Computed values

| Crystal | Symmetry | Case | Functional | Remark | Result |
|---|---|---|---|---|---|
| FeCoB2 | P21/c | - | PBEsol | - | formation energy per atom -0.45 eV per atom |
| YAl3O6 | - | thin film exposing the (100) face, slab thickness of about 10 Å, indexed in the ordered cell, Al atoms nearest the surface replaced with In | HSE06 | doubtful: the cells may differ in a second way, such as a distortion that only some of them made, so their differences needn't come from the stated change | IP 5.60 eV |